Computed values

Formula	Space group	Case	Functional	Remark	E_vac − E_CBM [eV]	measured
hexagonal silver chloride AgCl	P6_3mc, #186	(10-10) surface plane, thickness t = 10.9 Å	HSE06@PBE	-	4.74	AgCl (Fm-3m): electron affinity = 3 eV
tetragonal SiGeO4	I4_1md, #109	(1 1 0) surface plane, thickness t = 6.5 Å	PBE	-	5.69	-
6H-CdI2	P-3m1, #164	freestanding sheet, 1L	PBEsol	-	3.93	-
trigonal AlBNP	P3m1, #156	(11-20) surface plane, thickness t = 7.9 Å	rev-vdW-DF2	-	3.73	-
rhombohedral WSSe	R3m, #160	freestanding sheet, 3 monolayers	PBE+D3(BJ)	doubtful	5.12	-
aluminum antimonide AlSb	-	(1 1 0) surface plane, thickness t = 10.9 Å	HSE06	-	4.18	electron affinity = 3.65 eV (single crystal, (110) face, photoelectric threshold minus gap)
orthorhombic KO4Cl	Pnma, #62	(0 0 1) surface plane, thickness t = 10.9 Å	PBE+D3(BJ)	-	1.86	-
rhombohedral In4AlP3As2	R3m, #160	(11-20) surface plane, thickness t = 6.2 Å	LDA	-	4.94	-
orthorhombic IrSbTe	Pca2_1, #29	(1 0 0) surface plane, thickness t = 6.4 Å	PBEsol	-	4.43	-
rhombohedral gallium sulfide GaS	R-3m, #166	freestanding sheet, 2 monolayers	PBE+D3(BJ)	-	3.96	-
wurtzite MgO	P63mc	(11-20) surface, 16.5 Å film	PBEsol	-	2.54	MgO (Fm-3m): electron affinity = 1 eV
thenardite (Na2SO4)	-	(0 1 0) surface plane, thickness t = 7.3 Å	PBEsol	-	2.03	-
orthorhombic AlOCl	Pmmn, #59	freestanding sheet, 1L	HSE06@PBE	-	1.36	-
Ga6Te2SeS3	-	sheet	PBE	doubtful	4.45	-
orthorhombic indium gallium phosphide InGa4P5	Imm2, #44	(1 0 0) surface plane, thickness t = 7.9 Å	PBE	-	4.02	-
tetragonal Cd3F2Br4	I4/mmm, #139	(1 0 0) surface plane, thickness t = 4.0 Å	LDA	-	4.69	-
orthorhombic BN	Fmm2, #42	freestanding sheet, 4 monolayers	r2SCAN+rVV10	-	1.71	BN (cubic, F-43m): electron affinity = -0.3 eV
BiSbSeTe2	R3m	sheet, 1 layer	LDA	doubtful	4.42	-
Cd3S2Se	P3m1	(11-20) surface, 6.4 Å film	LDA	-	4.43	-
CsCl-type CsAu	Pm-3m, #221	(1 1 0) surface plane, thickness t = 9.3 Å	PBE	-	2.44	CsAu (Pm-3m): electron affinity = 1.4 eV
Bi2ScSbSe2Te4	-	sheet	PBE	doubtful	4.53	-
tetragonal CuIn2PS2	I-4m2, #119	(1 0 0) surface plane, thickness t = 8.0 Å	revPBE	-	4.43	-
trigonal manganese zinc selenide MnZnSe2	P3m1, #156	(11-20) surface plane, thickness t = 6.1 Å	LDA	-	4.62	-
trigonal Ga2TeSe	P3m1, #156	freestanding sheet, 3 monolayers	LDA	doubtful	4.52	-